With r2SCAN, we obtain for a Ti₃SiC₂/Ge(110) Schottky junction an interface energy of -0.60 J/m².
Calculations on TiPt8 on Ga2AsSb(001) with r2SCAN yield an interface energy of -0.17 J/m².
Calculations on a Pnma SrCaGe(001)/P4₁2₁2 SiO₂(101) stack with r2SCAN+rVV10 yield a shortest distance across of 2.27 Å and an interface dipole of -3.37 eV.
Calculations on Ir(001)/A-type sesquioxide-structured La₂O₃(0001) with r2SCAN+rVV10 with HSE06 band edges yield an electron barrier of 2.72 eV.
With r2SCAN, we obtain for crystalline Ta3HfN4 on amorphous HfSiO4 (remark: a learned potential made the glass; this method failed its lab check) an effective work function of 4.418 eV.
Calculations on P4₃2₁2 SiO₂(101) covered by Fm3̄m MgSe(100) with r2SCAN+rVV10 with HSE06 band edges yield a valence offset (film less substrate) of 2.92 eV and a conduction offset (film less substrate) of -2.13 eV.
With r2SCAN+rVV10 with HSE06 band edges, we obtain for P-4m2 InGaAs2(100) [zincblende (110)] on F-43m BeS(110) a valence offset (film less substrate) of 1.71 eV and a conduction offset (film less substrate) of -1.81 eV.
Calculations on Zr5Pb3 on β-Ga2O3(100) with r2SCAN yield an interface energy of -2.64 J/m².
With r2SCAN with hybrid band edges, we obtain for an a-Al₀.₇Hf₀.₃ON₀.₄₃/4H-SiC gate stack (remark: a learned potential made the glass; this method failed a lab check: barrier for electrons) an electron barrier of 0.367 eV.
With r2SCAN+rVV10 with HSE06 band edges, we obtain for R3̄m GeSb₂Te₄(0001) covered by I4̄2d SiO₂(110) a valence offset (film less substrate) of -4.15 eV.
With r2SCAN+rVV10, we obtain for a Pm3̄m TmAu(111)/P3̄m1 CaMg₂Sb₂(101̄1) stack (remark: this method failed a lab check: work of separation) a work of separation of 1.28 J/m².
Calculations on a Fm3̄m ZrO₂(111)/R3̄m LiRhO₂(0001) stack with r2SCAN+rVV10 yield a work of separation of 0.61 J/m², a shortest distance across of 1.99 Å and an interface dipole of 0.69 eV.
Calculations on a EuSi₂/O-terminated diamond(111) Schottky junction with r2SCAN with HSE06 band edges (remark: this method failed its lab check) yield an electron barrier of 2.57 eV and a hole barrier of 2.72 eV.
Calculations on Pnma CaMnO3(010) on I41/amd TiO2(112) with r2SCAN+rVV10 yield a work of separation of 1.94 J/m², a shortest distance across of 1.81 Å and an interface dipole of -0.10 eV.
Calculations on a largely disordered LaMg electrode on a-Al₂O₃, with 4.5 O/nm² at the interface with r2SCAN (remark: a learned potential made the glass; this method failed its lab check) yield an effective work function of 3.073 eV.
With r2SCAN+rVV10, we obtain for a Pnma PtGe(011)/Cmcm Ta₃N₅(001) stack a shortest distance across of 1.90 Å and an interface dipole of 1.42 eV.